Simulation summary

AgAu$_4$Sn in F$\bar{4}$3m, No. 216 by PET-OMat-S (machine-learned potential) → E$_{form}$ 0.00 eV/atom
Hf$_2$GeS$_4$Se$_2$ in Cm, No. 8, -1.5% uniaxial strain along [010] by B3LYP → calculated E$_g$ 1.30 eV
TaNTe in R$\bar{3}$m, No. 166 by HSE06+D3(BJ) → calculated E$_g$ 0.00 eV
Ti$_3$TaCN$_3$ in P4/mmm, No. 123 by GFN1-xTB (tight binding) → V/N 8.7 Å^3/atom
BaNiZnAs$_2$ in I$\bar{4}$m2, No. 119 by rSCAN → DOS within ~0.2 eV of E$_F$ 0.594 states/eV per atom
Pb2HgSn2S5 in R-3m by optB86b-vdW → calculated E$_g$ 0.28 eV
Ni$_2$Sn in Fd$\bar{3}$m, No. 227 by DFT (r2SCAN) (remark: without LO-TO splitting) → top zone-centre optical mode 337 cm⁻¹
CsRbZn$_2$As$_2$ in P$\bar{3}$m1, No. 164 by PBEsol+D3(BJ) → E$_{form}$ -0.41 eV/atom